Simulation summary

InAl4BP6 in P3m1, no. 156 was studied in PBEsol, where its bulk elastic modulus equals 87 GPa. Within HSE06, NiBiSe in Pmn21, no. 31 is found to have a bulk elastic modulus of 91 GPa. Within PBEsol, RbCsAu4P2 in I-4m2, no. 119 is found to have a bulk elastic modulus of 37 GPa. Within PET-OMat-S (machine-learned potential), TiW2MoSi8 in Pmmm is found to have a bulk elastic modulus of 188 GPa. Within PBEsol, YCuAl2 in Cmcm is found to have a bulk elastic modulus of 92 GPa. Y2PdZnO6 in R-3, no. 148 was studied in PBEsol, where its bulk elastic modulus equals 118 GPa. SnCdSeTe in Pmn21, no. 31 was studied in rVV10, where its bulk elastic modulus equals 42 GPa. Hg5S4Se in Imm2 was studied in PBEsol, where its bulk elastic modulus equals 58 GPa. Within PBEsol, Mg2Sn2PAs3 in C2 is found to have a bulk elastic modulus of 53 GPa. InYScAl in F-43m, no. 216 was studied in LDA, where its bulk elastic modulus equals 77 GPa. Within PBEsol, CsYTlInI6 in R3, no. 146 is found to have a bulk elastic modulus of 11 GPa. Within PET-OMat-S (machine-learned potential), LaRu2Si2N in I4/mmm, no. 139 is found to have a bulk elastic modulus of 165 GPa. Within SevenNet-0 (machine-learned potential), Sb6O8S in R-3, no. 148 is found to have a bulk elastic modulus of 22 GPa. V3Ni in Pm-3n, no. 223 was studied in r2SCAN, where its bulk elastic modulus equals 215 GPa. SrAu3Zn2 in P6/mmm, no. 191 was studied in SevenNet-0 (machine-learned potential), where its bulk elastic modulus equals 84 GPa. Sc6IrRu3Tl2 in I4mm, no. 107 was studied in PBEsol, where its bulk elastic modulus equals 115 GPa.